{"formula": "layered LiCoO2", "case": "+1.2% uniaxial deformation along [1-100]", "xc": "PET-MAD-S 1.6+D3(BJ) (machine-learned potential)", "strain energy per atom [meV atom⁻¹]": 1.091, "uniaxial stress (+ tensile, − compressive) [GPa]": 3.765}